Simulation summary

1. bare W(110) versus amorphous Si3N4 with surface densities of 4.3 nm⁻² NH2 and 4.3 nm⁻² NH, initial uptake of (cyclopentadienyl)trimethoxohafnium after the inhibitor acetylacetone (enol) (100 Pa; a layer with a one-molecule gap in each cell wherever it stays), partial pressure of the precursor: 10 Pa: transition-state theory on optB88-vdW//r2SCAN+rVV10 (no better than guessing on published processes) (remark: r2SCAN+rVV10 missed its lab check on sticking probabilities; first steps on ideal surfaces, not a film's selectivity; one patch of a glass that a learned potential made; the slab has a lower form; this approach missed its lab check on selectivity; uptake on W(110) is rough) log10 uptake rate on W(110) minus log10 uptake rate on Si3N4 at 250 °C 14.5, log10 uptake rate on W(110) minus log10 uptake rate on Si3N4 at 350 °C 11.9